crystal	space group	functional	remark	result
NiPd3	P-3m1, no. 164	r²SCAN	-	ΔEf -0.01 eV atom⁻¹
K2C2O4·H2O(201)	C2/c, no. 15	r²SCAN	-	surface energy σ 0.22 J/m²
Ge3Nb8SiTe16	P-1, no. 2	r2SCAN+rVV10	-	net spin moment 0.00 μB per atom
H2SiCO	P-62m, no. 189	r2SCAN+rVV10	no self-trapped carrier was found	energy gain upon hole self-trapping 0.00 eV